Computed values

Formula & Space group & Theory & Result \\
\hline
LaNi$_{2}$P$_{2}$Sc & P-3m1, trigonal & r2SCAN & bulk modulus K 128 GPa \\
AuNpO$_{5}$ & C2/m, monoclinic & r2SCAN & electron effective mass m* 15.00 mₑ \\
kagome-staircase Mn$_{3}$O$_{8}$V$_{2}$ & - & r2SCAN+U & θ$_{CW}$ -98 K \\
CaSn2O3 & Pnma & r2SCAN+rVV10 & effective mass of electrons in the layer plane 0.42 mₑ; electron DOS effective mass 0.63 mₑ; electron effective density of states (Nc) at room temperature 1.3e+19 per cm³; energy separation between the two lowest conduction bands 0.28 eV; effective mass of a hole (m*$_{h}$) 1.1 mₑ; in-plane effective mass of holes 2.6 mₑ \\
Ge$_{2}$SSe$_{3}$Y$_{6}$ & C2/m, monoclinic & r2SCAN & imaginary dielectric function ε$_{2}$ (interband only) at 3 eV 6.9; imaginary dielectric function ε$_{2}$ (interband only) at 5 eV 6.7 \\
NOZr$_{3}$ & R-3, rhombohedral & r2SCAN & bulk modulus K 194 GPa \\
GaO$_{4}$Zn$_{3}$ & I-42m, tetragonal & r2SCAN & average atomic basin volume of zinc from Bader analysis 11.5 Å^3; average atomic basin volume of gallium from Bader analysis 9.6 Å^3; average atomic basin volume of oxygen from Bader analysis 13.2 Å^3 \\
Br$_{6}$HgNaNp & P312, trigonal & r2SCAN+U & mean atomic volume 32.0 Å^3/atom \\